Computed values

formula & space group & case & theory & remark & conduction-band effective mass [m_e] \\
\hline
GeMgO6SiZn & No. 146 & - & PBE & - & 0.32 \\
Na8S3Se & No. 221 & - & r2SCAN & - & 0.30 \\
chloromagnesite (Cl2Mg) & - & ultrathin sheet, 3 monolayers & PBE+D3(BJ) & - & 0.37 \\
CaMgTe4 & No. 14 & - & r2SCAN & doubtful & 0.93 \\